{"formula": "trigonal ordered Ba0.25Ca0.75Pd2", "sg": "P3m1, No. 156", "case": "Y(Ca) defect (next to 4 Ca and 12 Pd), 1/9 substitution", "xc": "r²SCAN", "density of states N(E) averaged over approximately E_F ± 0.4 eV [states/eV per atom]": 0.363}
{"formula": "tetragonal Zr2AgIn", "sg": "I4/mmm, No. 139", "xc": "GGA-PBEsol", "density of states N(E) averaged over approximately E_F ± 0.4 eV [states/eV per atom]": 0.920}
{"formula": "hexagonal YPtP", "sg": "P-6m2, No. 187", "case": "Hf(Y) defect, 1/12 substitution", "xc": "r2SCAN+rVV10", "density of states N(E) averaged over approximately E_F ± 0.4 eV [states/eV per atom]": 0.345}
{"formula": "rhombohedral Mg5Ta3N8", "sg": "R-3m, No. 166", "case": "neutral Mg(Ta) defect, 32-atom supercell", "xc": "r2SCAN+rVV10", "density of states N(E) averaged over approximately E_F ± 0.4 eV [states/eV per atom]": 0.177}
{"formula": "monoclinic ZrV6Sn4", "sg": "C2/m, No. 12", "case": "neutral vanadium antisite on the tin site (10-fold site), 33-atom supercell", "xc": "HSE03", "density of states N(E) averaged over approximately E_F ± 0.4 eV [states/eV per atom]": 0.471}
{"formula": "Zr5AlPb2", "sg": "C2/c", "case": "Ga substituting for Al, 1 in 4", "xc": "HSE", "density of states N(E) averaged over approximately E_F ± 0.4 eV [states/eV per atom]": 0.699}
{"formula": "tetragonal LaMnNP", "sg": "P4/nmm, No. 129", "case": "Ba(La) defect, 1/8 substitution", "xc": "HISS", "remark": "doubtful: the cell isn't fully relaxed", "density of states N(E) averaged over approximately E_F ± 0.4 eV [states/eV per atom]": 0.134, "spin polarization P close to the Fermi level [%]": 18.21, "net magnetic moment of the simulation cell (spin only) [Bohr magnetons]": 29.08, "maximum local spin moment [Bohr magnetons]": 3.916}
{"formula": "hexagonal WAl5", "sg": "P6322, No. 182", "case": "Pb(Al) defect (site 1 of 3), 1/40 substitution", "xc": "DFT-LDA", "density of states N(E) averaged over approximately E_F ± 0.4 eV [states/eV per atom]": 0.205}
{"formula": "Ca5AuSi2", "sg": "Fmmm", "xc": "SOGGA", "remark": "doubtful: the average over energy may be far from the value at the Fermi level itself, and can even change the other way", "density of states N(E) averaged over approximately E_F ± 0.4 eV [states/eV per atom]": 0.582}
{"formula": "tetragonal Au5SiSb", "sg": "P4/mmm, No. 123", "case": "neutral Sb(i) defect, 28-atom supercell", "xc": "r2SCAN-L", "density of states N(E) averaged over approximately E_F ± 0.4 eV [states/eV per atom]": 0.317}
{"formula": "orthorhombic LuScMn4C4", "sg": "F222, No. 22", "xc": "r2SCAN+rVV10", "density of states N(E) averaged over approximately E_F ± 0.4 eV [states/eV per atom]": 0.667}
{"formula": "B11 TiAu", "sg": "P4/nmm", "case": "Co substituting for Ti, 1 in 16", "xc": "GGA-PBEsol", "density of states N(E) averaged over approximately E_F ± 0.4 eV [states/eV per atom]": 0.689, "net magnetic moment of the simulation cell (spin only) [Bohr magnetons]": 0.000, "maximum local spin moment [Bohr magnetons]": 0.000}
{"formula": "Na2TcI6", "sg": "R-3", "case": "Se substituting for I, 1 in 24", "xc": "rVV10", "density of states N(E) averaged over approximately E_F ± 0.4 eV [states/eV per atom]": 0.774}
{"formula": "In3AlN2As2", "sg": "Cm", "xc": "mBEEF", "density of states N(E) averaged over approximately E_F ± 0.4 eV [states/eV per atom]": 0.116}
{"formula": "CsCl-type PdCu", "case": "Pt(Cu) defect, 12.5% Pt-doped", "xc": "PBEsol+SOC", "density of states N(E) averaged over approximately E_F ± 0.4 eV [states/eV per atom]": 0.820}
{"formula": "rhombohedral BaPt2CuGa4", "sg": "R-3m, No. 166", "case": "neutral O(i) defect, 32-atom supercell", "xc": "GGA-PBEsol", "density of states N(E) averaged over approximately E_F ± 0.4 eV [states/eV per atom]": 0.390}